First-principles data

3C-carborundum, Ni interstitial, charge state +1, 1 unpaired electron, free-carrier scattering neglected, defect concentration 1 × 10²⁰ cm⁻³, T = 300 K, RTA
functional: PBEsol (partly with r2SCAN force constants) + T-matrix and Boltzmann transport
remark: the same calculation in r2SCAN missed its lab check on dopants that give free carriers; the defect's scattering is probably a little low; leaves out scattering by the defect's spin or reorientation; may not be converged in the phonon mesh; sensitive to a small gap between the defect's levels
cut-off frequency below which phonon modes account for 50% of the lattice heat conduction: 2.3 THz
Λph at 50% cumulative κph: 1100 nm

c-diindium trioxide, substitutional Na impurity at the In site, In(C2) site, q = -2, without phonon-carrier scattering, n_def = 1e20 cm⁻³, T = 300 K, RTA
functional: HSE06 (partly with r2SCAN force constants) + T-matrix and Boltzmann transport
remark: the same calculation in r2SCAN missed its lab check on dopants that give free carriers; the defect's scattering is probably a little low; the change in the bonds probably reaches beyond the atoms calculated
cut-off frequency below which phonon modes account for 50% of the lattice heat conduction: 1.5 THz
Λph at 50% cumulative κph: 120 nm

wurtzite gallium mononitride, substitutional Pb impurity at the Ga site, BTE-RTA, T = 300 K, q = -1, n_def = 1e20 cm⁻³, carrier-phonon scattering not included
functional: HSE06 (partly with r2SCAN force constants) + T-matrix and Boltzmann transport
remark: the same calculation in r2SCAN missed its lab check on dopants that give free carriers; the defect's scattering is probably a little low
cut-off frequency below which phonon modes account for 50% of the lattice heat conduction: 3.2 THz
Λph at 50% cumulative κph: 100 nm

c-elemental silicon, substitutional Mo, charge state -1, 1 unpaired electron, free-carrier scattering neglected, defect concentration 1 × 10²⁰ cm⁻³, T = 300 K, RTA
functional: HSE06 (partly with r2SCAN force constants) + T-matrix and Boltzmann transport
remark: the same calculation in r2SCAN missed its lab check on dopants that give free carriers; leaves out scattering by the defect's spin or reorientation; from a small supercell, whose images affect the defect strongly; the force constants are rough
cut-off frequency below which phonon modes account for 50% of the lattice heat conduction: 1.5 THz
Λph at 50% cumulative κph: 1300 nm

IGZO (ZnInGaO4) (space group R3m), substitutional Sb impurity at the Zn site, ordered model, q = +1, n_def = 1×10²⁰ cm⁻³, T = 300 K, BTE-RTA without phonon-carrier scattering
functional: HSE06 (partly with r2SCAN force constants) + T-matrix and Boltzmann transport
remark: the same calculation in r2SCAN missed its lab check on dopants that give free carriers; the defect's scattering is probably a little low; the real, disordered material conducts heat much less well
cut-off frequency below which phonon modes account for 50% of the lattice heat conduction: 2.5 THz